First-principles data

At the PBEsol level, tetragonal NaBa₂SbO (P4/mmm) (remark: without LO-TO splitting) shows an ω_max(Γ) of 231 1/cm.
At the r²SCAN level, SrAuCuGe2 (I-4m2) (+2.25% biaxial strain in the (001) plane) (remark: without LO-TO splitting) shows an ω_max(Γ) of 205 1/cm.
At the PBEsol level, monoclinic Nb₆Mo (C2/m) (remark: without LO-TO splitting) shows an ω_max(Γ) of 224 1/cm.
According to PBEsol, cubic TaIrCu₄ (F4̄3m) (remark: without LO-TO splitting) has an ω_max(Γ) of 404 1/cm.